Computed values

- oxygen-vacancy–hydrogen complex near the interface of an amorphous ZrO$_{2}$ film on amorphous Al$_{2}$O$_{3}$, 0.9 Å from interface 1 on the amorphous Al$_{2}$O$_{3}$ side: HSE06 (remark: one site in one model; the passivant doesn't stay bonded at the defect; a nearby site is lower; a lower state of another sort isn't counted; includes a wider rearrangement of the stack; its depth differs with its charge; this method missed its lab check) thermodynamic transition level ε(+3/+1) relative to the valence band maximum of amorphous ZrO$_{2}$ 2.98 eV